DFT results

## La3ZnCd [Cmcm]
r2SCAN+SOC results
N(E) within ~0.4 eV of E_F: 1.068 states/eV per atom
mixing energy relative to La₃Zn₂ and La₃Cd₂ in the I4/mmm structure: 17.60 meV per atom

## tetragonal Au₄In₂Sn₃BiSb₂ [I-42m, #121]
DFT-PBEsol results
N(E) within ~0.4 eV of E_F: 0.430 states/eV per atom

## ScPdAg [Fmm2]
DFT (LDA) results
N(E) within ~0.4 eV of E_F: 0.545 states/eV per atom

## tetragonal AgAuCuSbSe₄ [I-4, #82]
BEEF-vdW results
N(E) within ~0.4 eV of E_F: 0.497 states/eV per atom
mixing energy relative to Ag₂CuSbSe₄ and Au₂CuSbSe₄ in the I-42m structure: 1.054 meV per atom